Compound, Space group, Case, Functional, Remark, Result
L10 NiPd, No. 123, 1 + 1 superlattice, MEAM (force field), -, B_0 188 GPa
Pb2HfZrO6, P4mm, 2 + 2 superlattice, HSE06@PBE, "doubtful: the step to a band edge, which was taken from another method's bands, may not hold here", calculated energy band gap 3.37 eV
Zn2SSe, P3m1, -, PBE+D3, -, average volume per atom 21.2 Å^3/atom
MoNbS2Se2, No. 156, 2 + 2 superlattice, GFN1-xTB (tight binding), -, density of states within about 0.4 eV of the Fermi energy 0.504 states/eV per atom; Γ-point frequency of the computational cell's topmost phonon branch 362.0 cm⁻¹
CoO2, -, "sheet, two layers, parallel, O over Co", r2SCAN+rVV10, -, magnetic moment 0.33 μB per atom
Se4SnTi, No. 156, -, SevenNet-l3i5+D3(BJ) (machine-learned potential), -, ΔE_f -0.71 eV/atom
InGaS2, -, "sheet, two layers, turned 180°, S over a hollow", HSE06@PBE, doubtful, CBM depth below vacuum 3.96 eV
BiSbTe3, -, "2D sheet, two layers, turned 180°, Te over Te", PBE+D3(BJ), -, calculated minimum direct energy gap 0.827 eV
ordered GaAl0.5In0.5NAs, No. 156, 1 + 1 superlattice, rSCAN, -, density of states within about 0.4 eV of the Fermi energy 0.181 states/eV per atom
MnBi2Te4, -, "sheet, two layers, parallel, Te over Bi", PBE+D3(BJ), -, unit-cell parameter a 4.252 Å; average nearest-neighbor distance ⟨d_NN⟩ 2.962 Å; thickness excluding van der Waals radii 24.64 Å; center-to-center interlayer distance 13.81 Å
Cu2InGaO4, P-6m2, 2 + 2 superlattice, GGA-PBE, -, density ρ 6.064 g/cm^3; average nearest-neighbor distance ⟨d_NN⟩ 1.927 Å; unit-cell parameter a 3.190 Å; cell parameter along the c axis 23.35 Å; avg. distance from In to its 6 NNs 2.172 Å; avg. distance from Ga to its 6 NNs 2.078 Å
ordered InP0.5Sb0.5, No. 115, -, PET-MAD-S 1.6 (machine-learned potential), -, G_VRH 24.34 GPa; Hill Young's modulus E_H 63.22 GPa; single-crystal elastic constant C11 90.16 GPa; single-crystal elastic constant C12 24.91 GPa; single-crystal elastic constant C13 41.60 GPa; single-crystal elastic constant C33 74.62 GPa
BiSbSe2Te, -, "2D sheet, two layers, parallel, Se over Te", PBE+D3(BJ), -, calculated minimum direct energy gap 0.586 eV
FePtPdNi, Pmmm, -, r2SCAN+rVV10, -, magnetic moment 1.27 μB per atom
CoFe2Mn, No. 47, -, GGA-PBE, -, average volume per atom 11.4 Å^3/atom
Sn2Pb2S2SeTe, Pm, 2 + 2 superlattice, WC, doubtful: the gap is so narrow that the bands may be inverted, CBM effective mass 0.42 m₀
CuF2Li, No. 194, -, GGA-PBEsol, -, ΔE_f -1.87 eV/atom
MgPbSe2, No. 186, -, RPBE, -, orientationally averaged effective hole mass (harmonic average) 0.569 m₀
Br3Cl3K2Se, No. 160, 1 + 1 superlattice, MACE-MPA-0 (machine-learned potential), -, Γ-point frequency of the computational cell's topmost phonon branch 243.2 cm⁻¹
WTe2, -, sheet, GGA-PBE, -, ionization energy 4.68 eV
AlAsGaN, No. 156, -, GGA-PBEsol, -, ΔE_f -0.25 eV/atom
lead selenide, -, "2D sheet, two layers, parallel, Pb over a hollow", DFT-LDA, doubtful, CBM depth below vacuum 5.82 eV
CoNiSi4, R-3m, -, GGA-PBEsol, -, ΔE_f -0.56 eV/atom
CdSc2Se4, -, "2D sheet, two layers, parallel, Se over Sc", GGA-PBE, -, ionization energy 5.44 eV